rev-vdW-DF2 run on Si(100)-(2×1), with one H on each dimer atom, band of the rock of CH2 bonded to C and Si (mixed with the symmetric Si-O stretch of O bonded to C and Si; 2 modes per cell) at the reacting site after the step Si-H* + Si(nPr)(OMe)3 → Si-Si(nPr)(OMe)2* + MeOH, 1.2 nm² cell (remark: not checked against measurements; the product may have lower forms) finished: per-cell infrared absorption intensity for light polarized normal to the surface = 30 km/mol